DFT results

crystal, symmetry, system, theory, remark, result
Y3In2Al2GaN8, "Cm, No. 8", +2.4% uniaxial strain parallel to [100], DFT-r2SCAN, -, electron effective mass 0.68 mₑ
Mn2PtPd, P4/mmm, -, DFT (LDA), not the ground state; doubtful: it includes the strain energy of another functional's geometry, ΔH_f 0.08 eV per atom
Li2CdZnF6, R3, -1.5% biaxial strain in the (11-20) plane, DFT-PBEsol, -, c 13.87 Å; theoretical density 4.648 g/cm3; average nearest-neighbor distance 1.962 Å; minimum first-shell distance around Li 1.909 Å; first-shell Li bond distance (max.) 2.189 Å; ε_zz (z normal to the (11-20) plane) 1.272 %
Zr3N2O3, "Cmc2_1, No. 36", -, AM05, -, calculated electronic band gap 2.72 eV
Ba2SnTiO6, "P4mm, No. 99", initial symmetry Pm, DFT-r2SCAN, -, theoretical density 6.567 g/cm3; average nearest-neighbor distance 2.142 Å; a-axis length 5.731 Å; c 4.136 Å; minimum distance from Sn to any other atom 2.062 Å
Li, "Fm-3m, No. 225", ε_biax = +3% in the (111) plane, DFT-PBEsol, -, "density of states within about 0.2 eV of the Fermi energy 0.496 states/eV per atom; average Fermi velocity 8.023 10⁵ m/s; E_strain 3.587 meV atom⁻¹; average in-plane normal stress (+ tensile, − compressive) 0.834 GPa"
Sn3ZnO4, "Pmm2, No. 25", -, PBE+D3(BJ), -, calculated electronic band gap 0.57 eV
Ta4InTe4Se4, "F-43m, No. 216", -, DFT-r2SCAN, -, theoretical density 8.034 g/cm3; average nearest-neighbor distance 2.609 Å; a-axis length 11.12 Å; average nearest-neighbor distance at the 4-coordinate In site 2.703 Å